{"formula": "MgCu2In2S5", "sg": "P1", "case": "P1 order", "xc": "r2SCAN", "mh* (harmonic average over directions) [m_0]": 0.778, "energy difference ΔE with respect to the Cm ordered configuration [meV/atom]": 19.68}
{"formula": "C₇H₃IN₄", "sg": "P2₁", "case": "under 1.5 GPa pressure", "xc": "r2SCAN+D3(BJ)", "mh* (harmonic average over directions) [m_0]": 1.560}
{"formula": "TlScF₆", "sg": "R3̄", "xc": "SCAN", "remark": "doubtful", "mh* (harmonic average over directions) [m_0]": 5.545}
{"formula": "ordered CdS₀.₂₅Se₀.₇₅", "sg": "Pmm2", "case": "with the lattice vectors of Hg₄SSe₃", "xc": "PBEsol", "mh* (harmonic average over directions) [m_0]": 0.172}
{"formula": "cubic strontium stannate", "xc": "AM05", "remark": "doubtful", "mh* (harmonic average over directions) [m_0]": 0.991}
{"formula": "Bi2SiN2O2", "sg": "P-3m1", "xc": "LDA", "mh* (harmonic average over directions) [m_0]": 1.094}
{"formula": "Mg₂PbHg₄S₇", "sg": "R3m", "xc": "TASK", "mh* (harmonic average over directions) [m_0]": 0.384}
{"formula": "ordered Ga₀.₇₅Al₀.₂₅P₀.₂₅As₀.₇₅", "sg": "P3m1", "case": "+2% biaxial (101̄0) strain at constant perpendicular cell length", "xc": "PBEsol", "mh* (harmonic average over directions) [m_0]": 0.118, "E_strained − E_unstrained [meV/atom]": 9.142, "average in-plane normal stress (+ tensile, − compressive) [GPa]": 3.308}
{"formula": "Tl₂Se₅", "sg": "C2/m", "xc": "OFR2", "remark": "doubtful", "mh* (harmonic average over directions) [m_0]": 0.697}
{"formula": "CsAsF₄ (cesium tetrafluoroarsenate(III))", "sg": "C2", "xc": "SCAN", "remark": "doubtful", "mh* (harmonic average over directions) [m_0]": 5.737}
{"formula": "CaSnC2O6", "sg": "R-3", "case": "-1.5% biaxial strain in the (0001) plane", "xc": "MGGAC", "mh* (harmonic average over directions) [m_0]": 3.335}
{"formula": "NaBaTiBiO₆", "sg": "F4̄3m", "case": "+1% biaxial (001) strain at constant perpendicular cell length", "xc": "PBEsol", "remark": "doubtful", "mh* (harmonic average over directions) [m_0]": 1.296}
{"formula": "ordered Ba₂AuAs₀.₅P₀.₅", "sg": "P2/m", "xc": "WC", "remark": "doubtful", "mh* (harmonic average over directions) [m_0]": 0.696}
{"formula": "PbSnS₂", "sg": "Amm2", "case": "+1% biaxial strain parallel to (001)", "xc": "TASK", "mh* (harmonic average over directions) [m_0]": 0.243}
{"formula": "C5H4N2O3Te2", "sg": "P-1", "xc": "rVV10", "remark": "doubtful: the cell isn't fully relaxed", "mh* (harmonic average over directions) [m_0]": 1.699}
{"formula": "La₂Si₂O₇ (lanthanum disilicate)", "sg": "C2/m", "xc": "r2SCAN", "remark": "doubtful", "mh* (harmonic average over directions) [m_0]": 2.309}
{"formula": "C₁₂H₁₂N₂Te₂", "sg": "P1̄", "case": "+1.5% strain applied along the [001] axis", "xc": "r2SCAN+D3(BJ)", "mh* (harmonic average over directions) [m_0]": 1.350, "E_strained − E_unstrained [meV/atom]": 0.051, "axial stress under uniaxial loading (tensile positive) [GPa]": 0.147}
{"formula": "Rb₂Na₂AuBr₂Cl", "sg": "P2/m", "xc": "HSE06", "remark": "doubtful", "mh* (harmonic average over directions) [m_0]": 0.990}
{"formula": "chalcopyrite copper aluminum ditelluride", "case": "-2.25% strain applied along the [001] axis", "xc": "r2SCAN", "mh* (harmonic average over directions) [m_0]": 0.311, "E_strained − E_unstrained [meV/atom]": 2.072, "axial stress under uniaxial loading (tensile positive) [GPa]": -0.835}
{"formula": "C₁₀H₆B₂F₄N₄", "sg": "C2/m", "xc": "r2SCAN+D3(BJ)", "remark": "doubtful", "mh* (harmonic average over directions) [m_0]": 2.269}
{"formula": "Mg₆SnO₈", "sg": "Fm3̄m", "case": "+1.5% biaxial (001) strain at constant perpendicular cell length", "xc": "MS0", "remark": "doubtful", "mh* (harmonic average over directions) [m_0]": 1.638}
{"formula": "LiVRhTl", "sg": "F-43m", "case": "on the lattice of LiTaRhTl", "xc": "HSE06", "remark": "doubtful", "mh* (harmonic average over directions) [m_0]": 0.486}
{"formula": "NiAg₂Mn₂O₆", "sg": "R3", "case": "under 4 GPa pressure", "xc": "PBEsol", "remark": "doubtful", "mh* (harmonic average over directions) [m_0]": 3.466}
{"formula": "N", "sg": "Immm", "case": "at 1.5 GPa", "xc": "rev-vdW-DF2", "remark": "doubtful", "mh* (harmonic average over directions) [m_0]": 4.241}
{"formula": "ZnHF", "sg": "Pmn2₁", "case": "with the lattice vectors of MgHF", "xc": "TASK", "mh* (harmonic average over directions) [m_0]": 0.651, "median energy of optical transitions [eV]": 8.272}
{"formula": "C₂₂H₁₈O₂", "sg": "P1̄", "case": "under 1 GPa pressure", "xc": "LDA", "remark": "doubtful", "mh* (harmonic average over directions) [m_0]": 3.438}
{"formula": "Zn₇Se₅Te₂", "sg": "R3m", "xc": "PBEsol", "mh* (harmonic average over directions) [m_0]": 0.276}
{"formula": "ordered K₃Zn₀.₅Cd₀.₅H₅", "sg": "I4̄2m", "case": "+2% biaxial (001) strain at constant perpendicular cell length", "xc": "PBEsol", "mh* (harmonic average over directions) [m_0]": 1.904, "E_strained − E_unstrained [meV/atom]": 1.252, "average in-plane normal stress (+ tensile, − compressive) [GPa]": 0.678}
{"formula": "LiPO₂", "sg": "P2₁/m", "xc": "TM", "mh* (harmonic average over directions) [m_0]": 1.499}
{"formula": "orthorhombic beryllium silicon nitride", "case": "-0.5% biaxial strain parallel to (010)", "xc": "r2SCAN", "mh* (harmonic average over directions) [m_0]": 0.779, "E_strained − E_unstrained [meV/atom]": 0.853, "average in-plane normal stress (+ tensile, − compressive) [GPa]": -2.869}
{"formula": "ZnTiO₃ (zinc metatitanate)", "sg": "I4/mcm", "xc": "HSE06", "remark": "doubtful", "mh* (harmonic average over directions) [m_0]": 0.648}
{"formula": "Cs₆AgAuSe₂", "sg": "P6̄m2", "xc": "TM", "mh* (harmonic average over directions) [m_0]": 2.293}